DFT results

At the HSE level, the (110) surface of HfTi2C3 (I4/mmm) (13.3 Å film) shows a work function Φ of 4.39 eV.

At the HSE level, Br substituting for I (next to 2 In, 3 Rb and 1 Tl) in Rb2TlInI4 (P2/m) (1 in 16) shows a lattice constant a of 8.874 angstrom, a b of 5.125 angstrom, a unit-cell parameter c of 8.874 angstrom, an average distance from the dopant site to its 6 nearest neighbors of 3.516 angstrom and a volume change per atom of -0.990 %.